r²SCAN+rVV10 predicts that K4NdDy3Te8 (R-3m) has a hole effective mass m_h* in the (001) plane of 0.37 m_e and a hole effective mass along [001] of 2.2 m_e.